| compound | symmetry | functional | result |
|---|---|---|---|
| YNb4TcRu4 | R-3m | linear response in r2SCAN | electron-phonon coupling constant λ 1.18 |
| CsAu3 | P6/mmm | PBE | volumetric mass density 8.70 g cm⁻³; formation energy with respect to competing phases -15 meV/atom; E_coh 2.71 eV/atom; electronic density of states at the Fermi level N(EF) 0.22 per eV per atom |